| Formula | Space group | Case | Method | Remark | Formation enthalpy [eV] |
|---|---|---|---|---|---|
| cubic MoVNb2 | F-43m | neutral antisite vanadium on the Nb sublattice (next to 4 Mo and 4 Nb), 32-atom cell, μ_i = μ_i(pure element) | r²SCAN | - | 0.0 |
| monoclinic VW3S5Se3 | Pm | neutral antisite W on the Se sublattice (site 3 of 3), 24-atom cell, μ_i = μ_i(pure element) | rVV10 | - | 4.0 |
| trigonal ZnCuIrY3Mg3 | P3 | neutral antisite Mg on the Y sublattice, 27-atom cell, μ_i = μ_i(pure element) | AM05 | doubtful: it includes the strain energy of another functional's geometry | 1.0 |
| orthorhombic HgBa2Sb2 | Cmc2_1 | neutral Sb vacancy (6-fold site), 30-atom cell, μ_i = μ_i(pure element) | HSE | doubtful: it includes the strain energy of another functional's geometry | 1.8 |
| monoclinic H2MnAsO5 | C2/c | neutral Li at an interstitial site, 36-atom cell, μ_i = μ_i(pure element) | r²SCAN | not the ground state; doubtful: it includes the strain energy of another functional's geometry | -2.4 |
| trigonal Ga3ZnY3Ge2 | P31m | neutral Ge vacancy, 27-atom cell, μ_i = μ_i(pure element) | r²SCAN | - | 1.6 |
| triclinic Hg2Cd4S3Te3 | P1 | neutral antisite Te on the Cd sublattice (site 2 of 4), 24-atom cell, μ_i = μ_i(pure element) | PET-OMat-S (machine-learned potential) | - | 2.2 |
| Zr4AlN3 | P63/mmc | neutral Al-on-N antisite (site 2 of 2), 48-atom cell, from the pure elements | PET-MAD-S 1.6 (machine-learned potential) | - | 6.7 |